| Formula | Case | Method | Remark | Result |
|---|---|---|---|---|
| the aqueous cleavage of the Si-Cl bond of SiCl2(OH)-Cl by HF2⁻ | 3 further explicit waters, etchant at 1 mol/L, associative path | PBE0-D3(BJ)/SMD//B3LYP-D4 | this method missed its lab check; the change with temperature is unreliable | per-bond log10 TST rate (rate in s⁻¹) for 1 M etchant at T = 80 °C 5.9 |
| amorphous Ga-Zn mixed oxide with a molar Ga-to-Zn ratio of 1:5 | Zn atom (bonded to 3 O at 1.85 to 1.91 Å), undefected host, quenched structure no. 1 | HSE06 on r2SCAN geometries | such values missed their lab check; a learned potential made the glass | nuclear quadrupole coupling constant C_Q of ⁶⁷Zn 56.0 MHz |
| a-InGaZnO (In:Ga:Zn = 2:1:3) | O atom (bonded to 1 In and 3 Zn; 3.70 Å from the defect) at interstitial H (charge -1; as a hydroxyl; nearest metals Zn at 2.4 Å, Ga at 2.5 Å, In at 2.7 Å, In at 2.7 Å and In at 2.7 Å) | r2SCAN | not checked against measurements; a learned potential made the glass; metals trap two of the electrons, and in HSE06 such forms are almost never as stable as charge +1; includes a lasting rearrangement of the glass; without the cell's charged background, about 0.2 eV higher per unit of positive charge; with the core hole its sign may differ | O 1s XPS binding energy shift (initial-state approximation) referenced to the mean of all O sites in the defect-free film 0.43 eV; change in the atom's initial-state O 1s binding energy on introducing the defect -0.06 eV |
| anatase-type TiO<sub>2</sub> doped with 1 Ti-site Mg and 2 O-site F per 8 formula units | most stable configuration found, fully relaxed cell, Cm symmetry, parent anatase axes a ≤ b | LDA | the same calculation in PBEsol on the r2SCAN+rVV10 structure missed its lab check | optical dielectric constant ε<sub>opt</sub> (E ∥ a) 6.08; relative permittivity at optical frequencies for E ∥ b 5.48; ε<sub>∞</sub> along c 5.39 |
| shorted capacitor of polar (Pca21) Hf0.5Zr0.5O2 (001) on W(110) and under Mo(110) | 8 cation planes thick, ordered alloy, bcc W and bcc Mo strained to fit the film, abrupt single-domain model, polarization counted from cubic fluorite, polarized toward the top interface | PBEsol on r2SCAN+rVV10 geometries | the same calculation in HSE06 missed its lab check | E<sub>C</sub> − E<sub>F</sub> at the interface that the polarisation points away from 1.30 eV; electron barrier Φ<sub>e</sub> at the interface with positive bound polarization charge 1.19 eV; Φ<sub>p</sub> (P pointing away from the interface) 2.74 eV; hole injection barrier at the electrode to which the polarization points 2.85 eV |
| amorphous In-Zn mixed oxide with a molar In-to-Zn ratio of 1:3 | O atom (neighbours Zn at 1.92 Å (which has 3 O), Zn at 1.99 Å (4 O), Zn at 2.02 Å (4 O), In at 2.20 Å (6 O); 2.75 Å from the defect) at an O vacancy (charge +1; the missing O was bonded to 1 In and 3 Zn; nearest metals Zn at 1.6 Å, In at 2.1 Å, Zn at 2.1 Å, Zn at 2.5 Å and Zn at 3.1 Å) | r2SCAN | not checked against measurements; a learned potential made the glass; it may ionize in a larger cell; this form is never the stable one in HSE06 | ¹⁷O Fermi contact term -39.1 MHz; principal ¹⁷O hyperfine coupling constant of smallest magnitude -31.8 MHz; oxygen-17 principal hyperfine parameter A of intermediate magnitude -32.1 MHz; principal value of A(¹⁷O) with the largest magnitude -53.4 MHz |
| Si(111) with one H on each top Si atom | etch step (*Si)2SiF2 + HF(g) + H2O(g) → (*Si)SiF3 + *SiH + H2O(g) (HF breaking the Si-Si back bond, with H2O as the proton's relay; once the site has reacted with 1 HF), surface unit cell of 1.15 nm² | transition-state theory on HSE06-D3(BJ)//r2SCAN+rVV10 | r2SCAN+rVV10 missed its lab check on barriers; a lower path may exist | log10 of the unimolecular rate constant in s⁻¹ at 25 °C, adsorbed state to transition state -14.6; log10 of the unimolecular rate constant in s⁻¹ at 250 °C, adsorbed state to transition state -3.9; log10 of the unimolecular rate constant in s⁻¹ at 600 °C, adsorbed state to transition state 1.9 |
| clean cubic TaN(100) in a distorted geometry | surface Ta atom (bonded to 5 N, and to O of the adsorbate; 0.6 Å below the adsorbate-free surface's top heavy atom; one of 2 alike) beside intact adsorbed acetic acid, surface coverage 0.65 nm⁻² | r2SCAN ΔSCF on r2SCAN+rVV10 geometries | its lab check passed, but had no case like this; the thin slab distorts; the surface is metastable, as it has a lower form; the slab is probably too thin, so it may be 0.4 eV off; at best metastable, as a reacted form is lower | ΔBE(Ta 4f7/2) vs. the substrate peak -0.05 eV; initial-state Ta 4f7/2 chemical shift referenced to the substrate signal -0.23 eV; Ta 4f7/2 core-level shift from the substrate line (final-state part only) 0.18 eV |
| clean Si0.25Ge0.75(001)-2×1 | reaction SiH3CH3(g) → SiH2CH3* + H* (dissociative adsorption) at the two atoms of one dimer (bare Si and bare Si), 2.51 nm² cell | RPBE//r2SCAN+rVV10 | not checked against measurements; one random arrangement of the alloy | adsorption energy prior to reaction, negative for binding 0.17 eV; reaction energy relative to the separated reactants -1.55 eV |
| the gas-phase dissociation Ge(SMe)4 → Ge(SMe)3 + SMe | - | r2SCAN-D4//ωB97X-D3(BJ) | not checked against measurements | bond dissociation energy D_0 2.91 eV |
| [In(CH<sub>5</sub>N)(H<sub>2</sub>O)<sub>5</sub>]3+ in water | octahedral, singlet, ligand bound by 1 amine N; ligand, in any protonation state: methylamine | B3LYP-D4/C-PCM with 12 explicit outer waters | - | average bond distance between In and the amine N of the ligand 2.236 angstrom; average indium–water bond length 2.213 angstrom; n<sub>HB</sub> donated to outer-shell waters 10; number of hydrogen bonds donated to the solute by outer-shell water molecules 2 |
| gas-phase dissociative ionization e⁻ + SeH(OiPr) → SeH + OiPr⁺ (rearranged) + 2 e⁻ | - | ωB97M-V//ωB97X-D3(BJ) | not checked against measurements | 0 K thermochemical threshold energy 7.71 eV |